Computed values

Calculations on Zn at the Σ5 (310)[001] symmetric tilt grain boundary in bcc Mo (most stable interstitial site, one solute atom per 0.78 nm²) with r²SCAN (remark: this method missed its lab check) yield a segregation energy from a substitutional site in bulk Mo (negative if bound) of 0.78 eV.
With r²SCAN, we obtain for P at the coincidence interface of Mo(110) with TiN(001) (one solute atom per 0.84 nm², matched at 12:10 surface cells, rotated by 26.2°, TiN strained by -1.9% and -4.1%) (remark: not checked against measurements; an idealized interface, with no sites tried inside the TiN) a segregation energy from a substitutional site in bulk Mo (negative if bound) (most stable site) of -2.97 eV.